Computed values

HCOOH* + O* → HCOO* + OH* over Mo(110) at an O precoverage of 6.2 per nm², 1.12 nm² cell | harmonic transition-state theory on r2SCAN+rVV10//rev-vdW-DF2 (remark: the same calculation in rev-vdW-DF2 missed its lab check on clean surfaces' barriers; the layer rearranges into a higher form than its reference, and a lower one may exist) | log10 of the forward rate constant in s⁻¹ at 200 °C, per site at unit coverages 12.4 | log10 of the forward rate constant in s⁻¹ at 300 °C, per site at unit coverages 12.5 | log10 of the forward rate constant in s⁻¹ at 400 °C, per site at unit coverages 12.6 | base-10 logarithm of the per-site reverse rate constant in s⁻¹ at 300 °C and unit coverages 8.2
splitting of surface-bound RuH into adsorbed ruthenium and hydrogen atoms on Ru(0001) | harmonic transition-state theory on optB88-vdW//rev-vdW-DF2 (remark: the same calculation in rev-vdW-DF2 missed its lab check on barriers) | log10(k_f/s⁻¹) at 200 °C 11.8 | log10(k_f/s⁻¹) at 300 °C 12.0 | log10(k_f/s⁻¹) at 400 °C 12.2 | base-10 logarithm of the per-site reverse rate constant in s⁻¹ at 300 °C and unit coverages 10.2